| compound | symmetry | case | method | remark | result |
|---|---|---|---|---|---|
| amorphous HfAl2O5 network | - | one N2 molecule | PBE0-D3(BJ) on r2SCAN+rVV10 geometries | not checked against measurements; a learned potential made the glass; for the intact gas, which may also react with the glass; in some cells counted from a lower form of the glass | ΔE_sol (free gas → lowest-energy site, negative if exothermic, median over 5 cells) 0.97 eV |
| amorphous In-Ga mixed oxide with a molar In-to-Ga ratio of 1:1 | - | Ga atom (bonded to 4 O; 1.79 Å from the defect) at an O vacancy (charge +2; the missing O was bonded to 1 In and 2 Ga; nearest metals Ga at 1.7 Å, Ga at 1.8 Å, In at 2.1 Å, Ga at 2.9 Å and Ga at 3.2 Å) | HSE06 on r2SCAN geometries | such values missed their lab check; a learned potential made the glass; includes a lasting rearrangement of the glass | nuclear quadrupole coupling constant C_Q of ⁷¹Ga -12.8 MHz |
| Si0.5Ge0.5(100) with all dimers as OH–Si–Ge–H, alternating in orientation along the row | - | Ti atom (in Cl3Ti; bonded to 3 Cl, and to O of the surface) of the adsorbed product of the step O-H* + TiCl4 → O-TiCl3* + HCl, areal coverage of 0.82 per square nanometer | r2SCAN on r2SCAN+rVV10 geometries | one random arrangement of the alloy; the product may have lower forms; less sure, as electrons probably drifted into a level that the hole pulls down | Bader charge of Ti with the core hole (hole charge included) 1.76 e; gain in QTAIM electron population of the adsorbate due to the core hole (exaggerates the charge transfer) 0.84 |
| amorphous In-Zn mixed oxide with a molar In-to-Zn ratio of 5:1 | - | In atom (bonded to 5 O; 2.61 Å from the defect) at interstitial H (charge +1; as a hydroxyl; nearest metals In at 2.6 Å, In at 2.6 Å, In at 2.6 Å, In at 2.8 Å and In at 3.4 Å) | r²SCAN | such values missed their lab check, which had only other elements; a learned potential made the glass | C_Q (e²qQ/h) of ¹¹⁵In 170 MHz; EFG tensor asymmetry 0.53 |
| hydroxylated rutile SnO2(110), with 4.7 terminal OH and 4.7 bridging OH per nm² | - | reaction O-InMe(dmp)* + H2O → O-In(OH)(dmp)* + CH4 (co-reactant's ligand exchange; following O-H* + InMe2(dmp) → O-InMe(dmp)* + CH4; the grafted In is bonded to two OH of the surface; dmp = 3-dimethylaminopropyl), 1.29 nm² cell | RPBE//r2SCAN+rVV10 | not checked against measurements; sensitive to the slab's thickness | pre-reaction adsorption energy, negative when bound -0.29 eV; reaction energy after desorption of the gaseous product, relative to the separated reactants -0.86 eV; product-complex energy relative to the separated reactants (products adsorbed, not yet desorbed) -0.76 eV; product desorption energy -0.10 eV |
| O-deficient site (V_O) with added S close to the a-Al2O3/a-InGaZnO4 interface | - | at a depth of 2.4 Å in amorphous InGaZnO4 from interface 1 | HSE06 | one site in one model; a nearby site is lower; a lower state of another sort isn't counted; a lower structure may be missing; the passivant doesn't stay bonded at the defect; includes a wider rearrangement of the stack; an unsure charge correction; not checked against measurements | passivation ΔE (exothermic negative) for atom exchange with orthorhombic S8, Fermi level at mid-gap in amorphous InGaZnO4 -2.97 eV; passivation energy by reaction with H2S and release of H2, negative if exothermic, Fermi level at midgap of amorphous InGaZnO4 -2.55 eV |
| InAlP2 (P-4m2) doped with carbon to 6.8×10²⁰ cm⁻³ (6.25% of the indium sites) | - | ordered alloy, charge-neutral dopants repeated periodically, cell at the pristine-host r2SCAN lattice, dopant site symmetry m (Cs), spin-orbit omitted | TASK on r2SCAN geometries | not checked against measurements; another form is close in energy, and other methods may prefer it | shift of the valence band maximum on doping, referenced to the host atomic cores 0.051 eV; Bloch character retained by the valence band edge 74 %; proportion of the VBM wavefunction residing on C 0.4 %; difference in valence band edge energy between spin channels (minority minus majority) 0.033 eV; shift of the conduction band minimum on doping, referenced to the host atomic cores 0.068 eV; unfolded weight at the conduction band edge E_c 76 % |
| [Cd(C2H3N3)2(H2O)4]²⁺(aq) | - | octahedral, singlet, ligand bound by 2 ring N, protonated at ring N ×2; ligand, in any protonation state: 1,2,4-triazole | B3LYP-D4/C-PCM with no outer waters | - | bond distance d(O–H) for the H with the most positive atomic charge 0.971 Å; vibrational ZPE 575.7 kJ/mol; Cd coordination number 6 |
| aqueous cleavage of the Ge-Ge bond of Ge(OGeH3)2(GeH3)-GeH3 (a cluster model of germanium under its native oxide) by HF | - | associative attack at 1 molar etchant, with 3 more water molecules included explicitly | LC-ωPBE-D3(BJ)/SMD//B3LYP-D4 | this method missed its lab check; rough, as its top isn't a saddle; ωB97M-V's barriers for Ge and SiGe are far above those from measured etch rates | free energy of activation ΔG_act (25 °C, max. rise from reactants or any prior minimum) 143.7 kJ/mol; common logarithm of the transition-state theory (TST) rate per bond per second in 1 molar etchant at 25 °C -12.4 |
| amorphous Ga-Zn mixed oxide with a molar Ga-to-Zn ratio of 1:5 | - | Zn atom (bonded to 4 O at 1.88 to 2.27 Å), defect-free quenched configuration #5 | r2SCAN with semicore states | such values missed their lab check; a learned potential made the glass | ⁶⁷Zn quadrupole coupling constant (C_Q) 26.7 MHz |
| Si0.75Ge0.25(110)/SiO2 heterostructure with the Si0.75Ge0.25 epitaxially strained to Si | - | O atom (bonded to 2 Si at 1.62 Å with an angle of 141°; 2.0 Å from the defect's centre; 1.8 Å into the amorphous SiO2 from the interface) at a Si dangling bond (backed by two O and one Si) with added F (charge 0; 1.7 Å into the amorphous SiO2 from the interface) in a stack | PBEsol ΔSCF on HSE06 geometries | atoms' shifts narrowly missed their lab check; one small model of the interface | O 1s chemical shift from the average binding energy in the bulk-like region of the amorphous SiO2 in the absence of the defect -0.44 eV; initial-state part of ΔE_B(O 1s) w.r.t. the mean E_B of interior sites in amorphous SiO2 with the defect absent 0.13 eV; O 1s CLS, screening part (ref. mean line inside defect-free a-SiO2) -0.57 eV |
| N_O with added H near the a-Al2O3/a-InGa3Zn2O8 interface | - | at a depth of 0.2 Å in amorphous InGa3Zn2O8 from interface 1 | HSE06 | one site in one model; not checked against measurements | E_b(H) at constant q = 0 (vs. free H atom, E_b > 0 means bound) 4.56 eV; H binding energy with E_F at the conduction band edge of a-InGa3Zn2O8 (free-atom reference, positive = bound) 4.14 eV |
| gaseous Nb(tBu)Cl4 | - | name: (tert-butyl)tetrachloroniobium | ωB97M-V//ωB97X-D3(BJ) | - | weight of C-centered 2p orbitals in the vertical-ionization hole orbital 46 %; weight of Nb-centered 4d orbitals in the vertical-ionization hole orbital 22 %; weight of H-centered 1s orbitals in the vertical-ionization hole orbital 14 %; weight of Cl-centered 3p orbitals in the vertical-ionization hole orbital 12 %; RMS radius of the vertically ionized orbital 2.0 Å |
| the reaction N2H4* → NH2NH* + H* on Rh(111) precovered with 1.9 (Cp) per nm² | - | 1.57 nm² cell | harmonic transition-state theory on RPBE//rev-vdW-DF2 | - | log10 of the rate constant of the forward reaction in s⁻¹ at 200 °C 2.9; log10 of the rate constant of the forward reaction in s⁻¹ at 300 °C 4.5; log10 of the rate constant of the forward reaction in s⁻¹ at 400 °C 5.6; log10 of the reverse reaction rate per site in s⁻¹ at unit coverages and 300 °C 4.2 |
| slab of Ge(111) whose top-layer atoms are each capped with one H | - | etch step (*Ge)SiH(OH)2 + HF(g) → *GeH + SiHF(OH)2(g) (HF breaking the last Si-Ge back bond), A_cell = 1.25 nm² | HSE06-D3(BJ)//r2SCAN+rVV10 | its k-points omit Γ, so the gap may be too wide | calculated pre-reaction bandgap of the thin slab with surface states 1.82 eV; highest occupied orbital energy of the initial slab on the absolute vacuum scale -5.21 eV; lowest unoccupied level of the slab relative to the vacuum level before reaction -3.40 eV; calculated thin-slab energy gap at the reaction saddle point, taking surface states into account 1.82 eV; calculated HOMO–LUMO gap of the thin slab after the step (including surface states, any gaseous product removed) 1.82 eV; highest occupied energy level of the slab relative to vacuum after the reaction step and removal of any gaseous product -4.88 eV |
| wurtzite ZnO | P63mc | In on Zn's site next to N on O's site, charge +1, spin 1/2, about C1 symmetry, nucleus: Zn with 3 O at 1.95 to 1.99 Å and 1 N at 1.99 Å, 1.99 Å from the atom with the most spin | r2SCAN on HSE06 geometries | the isotropic part lacks core polarization | isotropic hyperfine coupling constant of ⁶⁷Zn -17.4 MHz; axial component (A∥ − A_iso)/2 of the ⁶⁷Zn hyperfine tensor 4.18 MHz |
| amorphous In-Ga-Zn oxide (In:Ga:Zn = 2:1:3) | - | In atom (bonded to 6 O; 3.86 Å from the defect) at interstitial H (charge -1; as a hydroxyl; nearest metals In at 2.5 Å, In at 2.5 Å, Zn at 2.9 Å, In at 2.9 Å and Zn at 3.0 Å) | LAK on r2SCAN geometries | such values missed their lab check, which had only other elements; a learned potential made the glass; metals trap two of the electrons, and in HSE06 such forms are almost never as stable as charge +1; includes a lasting rearrangement of the glass | C_Q (e²qQ/h) of ¹¹⁵In 140 MHz |
| polar orthorhombic ZrO2 (space group Pca2_1) with 6.25% of the cations replaced by Mg and 6.25% by Mo | - | zero external stress, single Zr28Mg2Mo2O64 SQS cell, concerted ferroelectric switching by O migration across the cation layers via Pbcm | LDA | not checked against measurements | polarization reversal barrier 112.3 meV per formula unit; energy offset of the reversed-polarization state from the starting state, without dopant migration 2.9 meV per formula unit; spontaneous polarisation along c, taken as half the switched charge 67.4 μC/cm2 |
| N2H4* → NH2NH* + H* on Mo(110) precovered with 1.8 CH2CHCHCH2/nm² | - | slab cell with a surface area of 1.12 nm² | RPBE//rev-vdW-DF2 | the layer has a lower arrangement that the search missed; any barrier to entering the layer is left out | apparent activation barrier, referenced to the gas-phase reactant 0.06 eV |
| ZnInGaO4 | #160 | oxygen vacancies, ordered model, O site with 1 Ga and 3 Zn neighbors, q = +2, without phonon-carrier scattering, isotropic average | PBEsol (partly with r2SCAN force constants) + T-matrix and Boltzmann transport | the same calculation in r2SCAN missed its lab check on dopants that give free carriers; the defect's scattering is probably a little low; the real, disordered material conducts heat much less well; a lower structure may have been missed; this charge state may not be the stable one | defect concentration n_d that lowers κ_L by 10% at 300 K 2.6e+19 per cm³; defect concentration n_d that lowers κ_L by 50% at 300 K 6.2e+20 per cm³ |
| a-InGaZnO (In:Ga:Zn = 5:1:3) | - | O atom (bonded to 3 In and 1 Zn; 3.84 Å from the defect) at interstitial H (charge +1; as a hydroxyl; nearest metals Zn at 2.4 Å, Zn at 2.5 Å, Zn at 2.5 Å, In at 2.6 Å and In at 2.7 Å) | r²SCAN | not checked against measurements; a learned potential made the glass; the structure isn't a minimum in HSE06; includes a lasting rearrangement of the glass; without the cell's charged background, about 0.2 eV higher per unit of positive charge; with the core hole its sign may differ | initial-state contribution to the O 1s binding energy shift from the average over O atoms in the defect-free film -0.13 eV; initial-state oxygen 1s core-electron binding energy minus that of the same atom without the defect -0.22 eV |
| bare Cu(111) | - | surface Cu atom (bonded to 9 Cu, and to O of the adsorbate; 0.2 Å above the adsorbate-free surface's top heavy atom) beside intact adsorbed AlMe2(OiPr), coverage 0.67 per nm² | PBEsol ΔSCF on r2SCAN+rVV10 geometries | its lab check passed, but had no case like this | Cu 2p3/2 core-level binding energy (CLBE, Fermi-level reference, aligned to one measured peak) 932.45 eV; Cu 2p3/2 relative binding energy (substrate line set to zero) -0.36 eV |
| a-InGaZnO (In:Ga:Zn = 1:1:4) | - | O atom (bonded to 1 In, 1 Ga and 1 Zn; 3.29 Å from the defect) at an O vacancy (charge 0; the missing O was bonded to 3 Zn; nearest metals Zn at 1.6 Å, Zn at 1.7 Å, Zn at 2.1 Å, Zn at 3.0 Å and Zn at 3.0 Å) | HSE06 on r2SCAN geometries | such values missed their lab check; a learned potential made the glass | ¹⁷O quadrupolar coupling constant C_Q 4.88 MHz |
| cubic Y2O3 | - | N_O-V_O complex, charge +2, spin 1/2, about C1 symmetry, nucleus: Y with 5 O at 2.22 to 2.34 Å and 1 N at 2.39 Å, 2.39 Å from the atom with the most spin | HSE06 | the isotropic part lacks core polarization | smallest-magnitude principal component of A(⁸⁹Y) 3.60 MHz; intermediate-magnitude principal component of A(⁸⁹Y) 5.48 MHz; ⁸⁹Y principal hyperfine coupling constant (largest in magnitude) 5.64 MHz |
| InAlP2 (P-4m2) with Cd on 3.12% of the In sites (3.4×10²⁰ cm⁻³) | - | ordered alloy, periodic array of neutral dopants, at the undoped r2SCAN lattice, no spin-orbit coupling | r²SCAN | the same calculation in HSE06 missed its lab check | c-axis optical effective mass of the pure host with the Fermi level rigidly shifted to give the same hole density 0.715 m_e; optical effective mass in the plane normal to c of the pure host with the Fermi level rigidly shifted to give the same hole density 0.541 m_e |
| single oxygen vacancy with an added NH unit near the amorphous ZrO2/amorphous Al2O3 heterointerface | - | at a depth of 0.1 Å in amorphous Al2O3 from interface 1 | r²SCAN | one site in one model; this method missed its lab check | N-H bond distance, charge state 0 1.027 Å; N-H stretch harmonic vibrational frequency in the 0 charge state 3351 1/cm; anharmonic N–H stretching frequency, charge state 0 3204 1/cm; harmonic N–²H stretching frequency, charge state 0 2449 1/cm; anharmonically corrected N-D stretch wavenumber for charge state 0 2370 1/cm |
| hydroxylated monoclinic HfO2(-111), with 2.3 terminal OH and 2.3 bridging OH per nm², then modified (OH replaced by F: 3.1 per nm²) | - | recoil ejection of HfF from the surface, kick along the outward normal to the group HfF as a whole with ligands that it shared with its neighbours, which has 6 Hf-O and 1 F-Hf bonds to the surface and whose Hf lies 2.01 Å below the highest atom, 1.31 nm² cell at 0 K, one trajectory after a recoil of 20.18 eV, the departing fragment being the kicked atoms with any ligands that hung on them, less any that have broken away | r2SCAN molecular dynamics | may be off, as the trajectory didn't conserve energy well | rise of the departing fragment at a time of 135.95 fs 3.50 Å; rise of the departing fragment at a time of 177.26 fs 4.01 Å; rise of the departing fragment at a time of 242.12 fs 4.51 Å; rise of the departing fragment at a time of 305.22 fs 5.00 Å; rise of the departing fragment at a time of 385.5 fs 5.51 Å |
| a single Mo adatom on Pt(111) under 1.5% of biaxial tension | - | - | r2SCAN+rVV10 | not checked against measurements; the slab's magnetism may be an artefact | lowest-barrier direction's hop activation energy 0.562 eV; surface exchange barrier 0.884 eV |
| amorphous Ga-Zn mixed oxide with a molar Ga-to-Zn ratio of 1:2 | - | O atom (neighbours Zn at 1.86 Å (which has 4 O), Zn at 1.88 Å (4 O), Zn at 1.91 Å (4 O)), defect-free quenched configuration #6 | LAK ΔSCF on r2SCAN geometries | not checked against measurements; a learned potential made the glass | E_B(O 1s) − ⟨E_B(O 1s, defect-free film)⟩ -0.78 eV |
| α-cristobalite SiO2(101) slab bearing 4.9 single silanols (≡Si-OH) per square nanometer of surface | - | band of the Si-O stretch of OH bonded to Hf and Si (one mode per cell) at the reacting site after the step Hf-O-H* + ZnEt2 → Hf-O-ZnEt* + C2H6 (earlier: HfCl4 binds at O-H and loses Cl as HCl, then H2O replaces the grafted group's Cl with OH, releasing HCl (three times)), 1.6 nm² per periodic cell | PBEsol | such values missed their lab check in r2SCAN+rVV10; another conformer than in r2SCAN+rVV10; the product may have lower forms | vibrational frequency in the harmonic approximation 824 1/cm |
| ordered Hf0.5Zr0.5O2 | #7 | Co_Hf center, polar orthorhombic phase, Hf and Zr in alternate (001) planes, charge -2, spin 3/2, about C1 symmetry, nucleus: Co with 6 O at 2.08 to 2.28 Å, part of the defect and with the most spin | DD-PBE0 on HSE06 geometries | - | spin density integrated over the atom's Voronoi cell 2.752 electrons |
| interstitial H in amorphous In-Mg-O with an In/Mg atomic ratio of 5/1 | - | 145-atom cell, configuration 6, Fermi energy at the conduction band edge, ½H2 reference | HSE06 (relaxed in HSE06) | a learned potential made the glass; the activation energy is too high, to judge by measurements on In-Ga-Zn oxides | ΔE_f(min) + ΔE_m(long-range) for charge state +1 -0.12 eV |